Computed values

| formula | space group | system | method | remark | result |
|---|---|---|---|---|---|
| AlB5N6 | P-62m | -3% uniaxial strain along [1-100] | PBE+D3(BJ) | - | harmonic mean of the directional hole effective masses 1.076 m_0; energy relative to the unstrained structure 18.66 meV atom⁻¹; σ (uniaxial, tension positive) -21.10 GPa |
| CoPd$_{3}$Ge$_{2}$Si$_{2}$ | Pm, monoclinic | at 6 gigapascals | optB88-vdW | - | electronic DOS in a window of about ±0.2 eV centered on the Fermi energy 0.300 states/eV per atom |
| Al2SeS | P-6m2 | - | PBE+D3(BJ) | - | lowest optical-branch frequency at the BZ center (negative for an imaginary mode) 25.35 cm⁻¹; relative permittivity ε$_{r}$ (electronic contribution, averaged over directions) 6.418 |
| Sr2ScBiO6 | P4/mmm | - | PBEsol | - | ΔE$_{f}$ -2.42 eV per atom |
| GaAl2B2As5 | Imm2 | - | mBJ | - | harmonic mean of the directional hole effective masses 0.303 m_0 |
| AlInCO | R3m | at 20 GPa | HSE06+SOC | - | calculated bandgap energy 0.00 eV |
| HfVS$_{4}$ | P$\bar{3}$m1, trigonal | +2% equibiaxial strain in (0001) | PW91 | - | total magnetic moment per atom 0.18 μB/atom |
| ordered InGa$_{0.5}$Al$_{0.5}$O$_{3}$ | P$\bar{6}$m2, hexagonal | - | PBE | - | unit-cell parameter a 3.324 angstrom; lattice constant c 12.10 angstrom; volumetric mass density 6.054 g/cm^3; mean nearest-neighbour distance 1.984 angstrom; minimum first-shell distance around In 2.202 angstrom; longest In bond length in the first coordination shell 2.203 angstrom |
| ordered AlP$_{0.25}$As$_{0.75}$ | P$\bar{4}$3m, cubic | +2% strain along the [001] axis, no transverse cell relaxation | GW (G₀W₀@PBE) | - | calculated bandgap energy 1.85 eV |
| Li$_{2}$BiNbO$_{6}$ | R$\bar{3}$, rhombohedral | cell parameters taken from Li$_{2}$TaNbO$_{6}$ | HSE06 | - | calculated bandgap energy 3.23 eV |
| Sn3V2S2Se8 | P3m1 | - | vdW-DF-cx | doubtful: it includes the strain energy of another functional's geometry | ΔE$_{f}$ -0.52 eV per atom |
| Ag$_{2}$CuIn | P3m1, trigonal | +1.5% equibiaxial strain in (0001) | PBEsol | - | atomic volume 17.2 Å3/atom |